crystal  system  theory  remark  per-cell infrared absorption intensity summed over x and y in the surface plane [km/mol]
SiO2(101) (α-cristobalite, 4.9 single silanols/nm²)  band of the C-C stretch of CH2 bonded to C and Si (mixed with the C-C stretch of CH3 bonded to C; skeletal bend at Si bonded to C and three O; the higher in wavenumber of 2 such; one mode per cell) at the reacting site after the step O-H* + Si(nPr)(OMe)3 → O-Si(nPr)(OMe)2* + MeOH, simulation cell of 1.6 nm²  DFT (PBEsol)  not checked against measurements; the product may have lower forms; rough, from few k-points  13
clean Si(111)-2×2 with adatoms  band of the bend of SiH bonded to four Si (2 modes per cell) at the reacting site after the step SiH3CH3(g) → SiH2CH3* + H* (at an adatom and the nearest rest atom (bare Si and bare Si)), simulation cell of 1.5 nm²  DFT (PBEsol)  not checked against measurements; the product may have lower forms; rough, from few k-points  650